Simulation summary

FeB-type manganese monoboride (space group Pnma), +4.5% (001) biaxial strain by SevenNet-0 (machine-learned potential) → energy relative to the unstrained cell 29.18 meV/atom, mean in-plane stress, positive in tension 12.84 GPa
FeB2N3 (space group R32), spins alternating (10-10) planes by r²SCAN → density of states within about 0.4 eV of the Fermi level 0.217 states/eV per atom, largest spin moment on one atom 2.860 μB
WSiC<sub>2</sub> (space group P3m1), -1% (0001) biaxial strain by LDA (remark: doubtful: the average over energy may be far from the value at the Fermi level itself, and can even change the other way) → density of states within about 0.2 eV of the Fermi level 0.317 states/eV per atom
beta-tin(IV) nitride by GGA-PBE → volume 17.4 Å³ per atom
Sr3PBi (space group Pm-3m) by PBE+D3(BJ) → calculated band gap 0.00 eV
Zn<sub>3</sub>CdTe<sub>4</sub> (space group Cm), -0.75% (001) biaxial strain by GGA-PBEsol → longest distance from Cd to its first shell of neighbours 2.786 Å, strain normal to the (001) plane 0.756 %
In<sub>4</sub>B<sub>2</sub>P<sub>5</sub>As (space group Pm) by GGA-PBE → density 4.664 g/cm³, mean distance to the nearest neighbour 2.260 Å, lattice constant a 5.666 Å, lattice constant b 3.826 Å, lattice constant c 11.67 Å, β of the conventional cell 90.19 °
SnZr<sub>2</sub>Hf<sub>2</sub>S<sub>10</sub> (space group R-3m) by MACE-MPA-0 (machine-learned potential) → elastic constant C44 22.94 GPa